First-principles data

At the LDA level, PtIrCu2 (space group Fm-3m) (with the lattice vectors of PtAgCu2) shows an electronic density of states near the Fermi level (within about 0.2 eV) of 1.785 states/eV per atom, an average vF of 2.301 10⁵ m/s and a maximum site-projected spin moment of 0.000 μ_B.
At the LDA level, As2SSe2 (space group R-3m) shows an average volume per atom of 20.9 A^3/atom.
According to HSE06, BaSrCa2O4 (space group Cmmm) has a theoretical band-gap energy of 4.12 eV.
At the r2SCAN+rVV10 level, Al2CO (space group P-4m2) shows a me* of 0.28 m₀.